According to rev-vdW-DF2, the CH3CH2CH adsorbate on the Al/Sc-terminated Al3Sc(111) facet has a smallest bond length between C of the adsorbate and Al of the surface of 2.11 Å, a smallest bond length between C of the adsorbate and Sc of the surface of 2.26 Å, a smallest bond length between H of the adsorbate and Sc of the surface of 2.15 Å, a r_max(C–H), adsorbate-internal bonds of 1.13 Å and a C–C bond distance in the adsorbate of 1.53 Å.